DFT results

| formula | symmetry | system | method | remark | ΔE_f [eV] |
|---|---|---|---|---|---|
| MnMoO4 | P2/c | neutral Mo monovacancy (VMo), 24-atom cell, from the pure elements | DFT (LDA) | not the ground state | 5.03 |
| CaHg | Cmmm | neutral Hg monovacancy (VHg), under +1% of biaxial strain in the (110) plane, 32-atom cell, Hg-rich | DFT (r2SCAN) | doubtful | 1.33 |
| EuSn3 | P4/mmm | neutral native Eu interstitial (Eu_i), 32-atom cell, Eu-rich | DFT (r2SCAN) | doubtful: it includes the strain energy of another functional's geometry | 1.16 |
| Mo2Se3Te | P3m1 | neutral Se-on-Te antisite, under -1.5% of biaxial strain in the (0001) plane, 24-atom cell, from the pure elements | PBE+D2 | doubtful: it includes the strain energy of another functional's geometry | -0.99 |
| W | Im-3m | neutral W interstitial, 32-atom cell, from the pure elements | EAM (force field) | - | 12.94 |
| Li2CuS2 | P-4m2 | neutral S vacancy, under -1.5% of biaxial strain in the (001) plane (on the ordered crystal's own axes), 30-atom cell, from the pure elements | DFT-PBE | - | 0.66 |
| MgZn3O4 | Cm | neutral O vacancy (site 4 of 8), 32-atom cell, from the pure elements | MACE-MPA-0 (machine-learned potential) | - | 4.84 |
| WMoS2Se2 | P-6m2 | neutral Mo monovacancy (VMo), 24-atom cell, from the pure elements | PBE+D3(BJ) | - | 6.81 |
| MgS | P3m1 | neutral Mg monovacancy (VMg) (site 3 of 8), 64-atom cell, Mg-rich | DFT-PBE | - | 5.80 |
| Cu2InAlO4 | P-3m1 | neutral In vacancy, 32-atom cell, from the pure elements | SevenNet-l3i5 (machine-learned potential) | - | 5.01 |
| In5AlAs6 | P1 | neutral As vacancy (site 3 of 6), 36-atom cell, from the pure elements | r2SCAN+D4 | doubtful: it includes the strain energy of another functional's geometry | 3.54 |
| NbMo3CN3 | P3m1 | neutral N vacancy (site 1 of 3), 32-atom cell, from the pure elements | DFT (LDA) | doubtful: it includes the strain energy of another functional's geometry | 2.83 |